According to DD-RSH-CAM, an Au$_{i}$ center in monoclinic ZrO$_{2}$ has a shortest Au–O bond length, q = +3 of 1.95 Å, a shortest Au–O bond length, q = +1 of 2.05 Å and a shortest Au–O bond length, q = -1 of 2.18 Å.
According to HSE06, an Au$_{i}$ center in cubic Y$_{2}$O$_{3}$ in Ia$\bar{3}$ (remark: this charge state isn't settled) has a shortest Au–O bond length, q = -2 of 2.40 Å.
According to HSE06, an Au$_{Si}$ center in zircon-type ZrSiO$_{4}$ has a shortest Au–O bond length, q = +1 of 1.85 Å, an Au off-site displacement, q = +1 of 0.06 Å, a shortest Au–O bond length, q = 0 of 1.90 Å, an Au off-site displacement, q = 0 of 0.01 Å, a shortest Au–O bond length, q = -1 of 1.94 Å and an Au off-site displacement, q = -1 of 0.01 Å.
At the HSE06 level, an Au$_{Sn}$ center in rutile SnO$_{2}$ shows a shortest Au–O bond length, q = +1 of 2.00 Å, an Au off-site displacement, q = +1 of 0.00 Å, a shortest Au–O bond length, q = 0 of 2.01 Å, an Au off-site displacement, q = 0 of 0.00 Å, a shortest Au–O bond length, q = -1 of 2.13 Å and an Au off-site displacement, q = -1 of 0.00 Å.